tetragonal PdCuSn (I4/mmm), (001) slab, 6.8 Å thick film; HSE06 hybrid DFT (remark: doubtful); work function Φ 4.59 eV
rhombohedral K2SrSnBr6 (R3); HSE06 hybrid DFT; unit-cell edge length a 8.051 angstrom; c 20.60 angstrom
cubic Cu5Sn (F-43m), cadmium on the tin site, 1/4 substitution; HSE06 hybrid DFT; ΔE_sub 0.12 eV
galena (PbS) (Fm-3m); DFT (PBEsol); median ħω of optical transitions 2.645 eV
monoclinic LaY5As6 (C2/m); DFT (PBEsol); formation energy -1.57 eV atom⁻¹
GeS2 (I-42d), Li substituting for Ge, 1 in 10; r2SCAN meta-GGA; calculated largest energy gap near the Fermi level 2.223 eV; calculated highest occupied to lowest unoccupied eigenvalue gap 0.000 eV [lab value: undoped GeS2 (amorphous): optical gap 3.15 eV]
hexagonal CaHgO2 (P63/mmc), (11-20) slab, 3.6 Å thick film; DFT-LDA; EA 3.08 eV
hexagonal YbHgSn (P63mc), (11-20) slab, 7.2 Å thick film; HSE06 hybrid DFT (remark: doubtful); calculated electronic band gap 0.21 eV
monoclinic CsRbAg2ZrTe4 (P2), phosphorus on the tellurium site (site 1 of 2), 1/16 substitution; SCAN0 (remark: doubtful); calculated largest energy gap near the Fermi level 1.646 eV
rhombohedral Mg3ZnGe2O8 (R-3m), antimony on the germanium site, 1/4 substitution; mBJ; calculated largest energy gap near the Fermi level 1.868 eV; calculated highest occupied to lowest unoccupied eigenvalue gap 0.366 eV
trigonal Mg3La3AuIn2 (P31m), neutral lanthanum vacancy, calculated in a cell of 27 atoms; DFT (PBEsol); average DOS within approximately ±0.4 eV of the Fermi level 0.872 states/eV per atom
hexagonal ordered W0.8Mo0.2C (P-6m2); DFT (PBEsol); compression modulus 402 GPa
Y2Rh2Zn (C2/c), (010) surface, 10.6 Å film; SG4 (remark: doubtful: it includes the strain energy of another functional's geometry); specific surface energy 1.59 J/m²
tetragonal Ru3NiAl4 (I4/mmm), neutral ruthenium on the nickel site, relative to the pure elements, supercell of 32 atoms; MS-PBEl (remark: doubtful: it includes the strain energy of another functional's geometry); E_form 0.35 eV
Y3PdAg2 (P4/mmm); DFT (PBEsol); atomic volume 22.2 Å³ per atom
monoclinic Lu4S5O3 (Cm); r2SCAN+D4; m_h* (harmonic average over directions) 1.102 m_e; highest Γ-point phonon frequency of the simulation cell 742.6 cm⁻¹
hexagonal CoPd (P-6m2); r2SCAN meta-GGA; atomic volume 13.1 Å³ per atom
Sc5Te8 (C2/m), neutral Sc vacancy (site 1 of 3), 26-atom cell; MS1; average DOS within approximately ±0.4 eV of the Fermi level 0.522 states/eV per atom
orthorhombic Pd2Ni3GeSi3 (Amm2), (010) slab, 10.7 Å thick film; vdW-DF3-opt2; work function Φ 4.90 eV
hexagonal Y3NiGa3Si2 (P-62m); DFT (PBEsol); elastic tensor component C33 183.8 GPa; elastic tensor component C44 91.37 GPa; isotropic Poisson ratio (VRH) 0.245; longitudinal sound velocity v_l (polycrystalline) 5.350 km/s; speed of sound (shear waves, polycrystal) 3.107 km/s; Debye temperature from elastic constants 390.4 K
SnSi6C (Cm), (010) surface, 3.6 Å film; HSE06 hybrid DFT; calculated smallest direct gap 1.150 eV
orthorhombic RhPtAl2 (Cmmm), neutral aluminum vacancy, calculated in a cell of 32 atoms; DFT (PBEsol); average DOS within approximately ±0.4 eV of the Fermi level 0.289 states/eV per atom
TiTaCo2Al4 (Pmm2), Nb substituting for Ta, 1 in 4; AM05 (remark: doubtful: it includes the strain energy of another functional's geometry); ΔE_sub -0.25 eV
monoclinic ZrTiGeSi3 (C2), (100) slab, 4.3 Å thick film; DFT (PBEsol); average DOS within approximately ±0.2 eV of the Fermi level 0.501 states/eV per atom
monoclinic BiVO4 (C2), (100) slab, 9.5 Å thick film; AM05; ionization potential (IP) 6.99 eV
orthorhombic KTlInF7 (Amm2); r2SCAN meta-GGA; atomic volume 15.8 Å³ per atom
tetragonal Sc2HfRh9 (P4/mmm), zirconium on the scandium site, 1/8 substitution; r2SCAN+SOC; average DOS within approximately ±0.4 eV of the Fermi level 0.865 states/eV per atom
Cd2MnSbO6 (C2/m), Bi substituting for Cd, 1 in 8; r2SCAN meta-GGA (remark: not the ground state); unit-cell edge length a 9.630 angstrom; cell length b 5.475 angstrom; c 5.353 angstrom; avg. dopant–NN distance (5 neighbors) 2.374 angstrom; ΔV/V (per-atom volumes) 1.949 %
rhombohedral Ba3SiGe2O9 (R-3m); DFT-LDA; m_h* (harmonic average over directions) 1.925 m_e; formation energy referenced to the R-3m phases of BaSiO3 and BaGeO3 -12.08 meV per atom
Sr3Pt7Zn2 (C2/m), neutral Zn interstitial, 48-atom cell; r2SCAN meta-GGA; maximum displacement of a host atom from its unrelaxed position 0.940 angstrom
monoclinic Mn3Ga2Al2 (C2/m), (100) slab, 12.1 Å thick film; HSE06 hybrid DFT (remark: doubtful: it includes the strain energy of another functional's geometry); specific surface energy 1.31 J/m²
trigonal K2PdF6 (P-3m1), silver on the palladium site, 1/6 substitution; r2SCAN meta-GGA; total spin magnetic moment of the cell 1 μ_B; max. atomic spin moment m_s 0.465 μ_B